Computed values

* Ca2IrCu3Ge4 (P-4m2): r2SCAN abs. cross section per particle volume (small sphere in water, 400–700 nm) 26 μm²/μm³, abs. cross section per particle volume (small sphere in water, 700–1350 nm) 3.8 μm²/μm³
* Na3CeNp2Se6 (C2/m): r²SCAN+rVV10 ΔE_hull 0.0 meV per atom, energy of cohesion 4.62 eV per atom, mass per unit volume 5.95 g/cc, formation energy per atom including spin-orbit coupling -1.772 eV per atom
* Bi14O16(SO2)(SO4)4 (C2): r2SCAN me*[010] 0.70 m₀, electron mass 5° off the ab-plane normal 1.1 m₀, effective electron mass at 5° to the a direction 4.5 m₀
* Pd4Au5 (Immm): r2SCAN 4d-projected electron count per Pd site in the occupied bands 9.4, occupied Pd 4d band center relative to the Fermi level -2.02 eV, 5d-projected electron count per Au site in the occupied bands 9.7, occupied Au 5d band center relative to the Fermi level -3.99 eV